Computed values

Compound & Symmetry & System & Theory & Remark & Result \\
\hline
HgSbNI$_{2}$ & Amm2, No. 38 & - & PET-OMat-S (machine-learned potential) & doubtful: it includes the strain energy of another functional's geometry & E$_{form}$ 0.37 eV per atom \\
strontium digallide & P6/mmm, No. 191 & - & PET-MAD-S 1.6 (machine-learned potential) & - & elastic stiffness c44 29.07 GPa; VRH Poisson's ratio 0.201; longitudinal acoustic velocity (polycrystalline average) 4.328 km s⁻¹; v$_{t}$ (polycrystal) 2.647 km s⁻¹; Debye temperature derived from elastic moduli 296.2 K \\
Hg3P2 & Pn-3m & - & SevenNet-0 (machine-learned potential) & - & volume 26.8 A^3/atom \\
ordered Cd$_{0.5}$Zn$_{0.5}$S & P3m1, No. 156 & (0001)-plane biaxial strain: -2.4% & Stillinger-Weber (force field) & - & elastic strain energy 12.17 meV per atom; mean biaxial stress (tension positive) -3.575 GPa \\
W3MoS8 & Imm2 & -1% biaxial strain in the (010) plane & GFN1-xTB (tight binding) & doubtful & effective mass of electrons 1.38 m_0 \\
germanium nitride & I$\bar{4}$3d, No. 220 & (110)-plane biaxial strain: -2.25% & DFT-PBE & - & effective mass of electrons 0.21 m_0 \\
Nb$_{3}$Hf$_{5}$C$_{8}$ & P4/mmm, No. 123 & (100)-plane biaxial strain: -0.75% & PET-MAD-S 1.6 (machine-learned potential) & - & volume 11.9 A^3/atom \\
AlCuMo$_{2}$ & P4/mmm, No. 123 & - & DFT (r2SCAN) & - & electronic DOS in a window of about ±0.2 eV centered on the Fermi energy 0.447 states/eV per atom; average v$_{F}$ 6.124 10⁵ m/s \\
CuNa$_{3}$Br$_{4}$ & P$\bar{4}$3m, No. 215 & - & DFT (r2SCAN) & - & volume 31.2 A^3/atom \\
SnGe & P2/c & - & GFN1-xTB (tight binding) & - & volume 20.3 A^3/atom \\
Mo$_{5}$B$_{6}$ & Cmmm, No. 65 & (001)-plane biaxial strain: -1.5% & MACE-MPA-0 (machine-learned potential) & - & elastic strain energy 8.612 meV per atom; mean biaxial stress (tension positive) -9.255 GPa \\
KCuWCl6 & F-43m & on the lattice of KNaWCl6 & DFT-PBEsol & - & average nearest-neighbor distance 2.566 Å; mean Cu-site bond distance (CN = 12) 3.390 Å \\